Simulation summary

HSE06 run on beta-SiC, titanium dopant on a silicon site, neutral (remark: from a small supercell, whose images affect the defect strongly) finished: titanium–carbon distance for the 4 closest carbon neighbors = 1.99 Å, longitudinal force constant ΦL(Ti–C) for the 4 C atoms nearest to Ti = 12.5 eV/Å²